Calculated properties

InGaAsSb in Pmm2, on the lattice of InAlAsSb by PET-OMat-S (machine-learned potential) (remark: without LO-TO splitting) => highest Γ-point phonon frequency 211 1/cm
Al$_{3}$As$_{2}$Sb in I-4m2 by MACE-MPA-0 (machine-learned potential) (remark: without LO-TO splitting) => highest Γ-point phonon frequency 326 1/cm